Simulation summary

Q: What does PBE give for a MoW$_{2}$Si$_{6}$(001) slab [C2/m] (13.4 Å film)?
A: The surface energy σ is 2.72 J m-2.

Q: What does PET-MAD-S 1.6 (machine-learned potential) give for a 1H-AlCaSi(11$\bar{2}$0) slab (6.3 Å film)?
A: The surface energy σ is 1.18 J m-2.